Computed values

| Crystal | Space group | Theory | Result |
|---|---|---|---|
| Sr3ZnTc2O9 | P-3m1 | HSE06 hybrid DFT | theoretical least direct gap 1.40 eV |
| Np2O(PO4)2 | Cmce | r2SCAN+U | sizes of spin moments (with spin-orbit coupling, Np) 2.35 μB |